Formula, Space group, Case, Functional, Remark, Formation energy [eV]
Sb₄Se₃, #166, "point defect V_Se⁰ (6-fold site), Sb-rich limit, 28-atom supercell", rev-vdW-DF2, -, 1.5
Ca₂Pt₃AlGe₄, #115, "point defect Geᵢ⁰, pure-element reservoirs, 30-atom supercell", HSE06, doubtful: it includes the strain energy of another functional's geometry, 2.7
Ti₂CoAl₂, #107, "point defect Ti_Co⁰, pure-element reservoirs, 25-atom supercell", PBEsol, -, 1.8
Hf₆PdIn₂, #189, "point defect In_Hf⁰ (13-fold site), pure-element reservoirs, 27-atom supercell", PET-OMat-S (machine-learned potential), -, 0.3
GaAl₆PAs₆, #160, "point defect As_Al⁰ (site 3 of 6), pure-element reservoirs, 42-atom supercell", PET-MAD-S 1.6 (machine-learned potential), -, 2.6
NbMoPt₁₄, #123, "point defect V_Pt⁰ (site 4 of 5), pure-element reservoirs, 32-atom supercell", r2SCAN+SOC, doubtful: it includes the strain energy of another functional's geometry, 1.2
Ag2Cu3In, P3m1, "neutral Cu vacancy (site 1 of 6), 48-atom cell, from the pure elements", HSE06, doubtful: it includes the strain energy of another functional's geometry, 0.7
Ge₄Si₁₁C, #6, "point defect V_Si⁰ (site 8 of 11), pure-element reservoirs, 32-atom supercell", MACE-MPA-0 (machine-learned potential), -, 2.0
Ca₃TaO₆, #148, "point defect V_O⁰ (site 1 of 2), pure-element reservoirs, 40-atom supercell", HSE06, doubtful: it includes the strain energy of another functional's geometry, -2.1
La₄Cu₃S₄O₄, #42, "point defect V_O⁰ (site 2 of 2), pure-element reservoirs, 30-atom supercell", MACE-MPA-0 (machine-learned potential), -, 3.4
AuSn₃Te₄, #160, "point defect Cᵢ⁰, pure-element reservoirs, 32-atom supercell", r2SCAN+SOC, doubtful: it includes the strain energy of another functional's geometry, 4.1
BaNbAs, #129, "point defect Baᵢ⁰, pure-element reservoirs, 48-atom supercell", HSE06, doubtful: it includes the strain energy of another functional's geometry, 2.5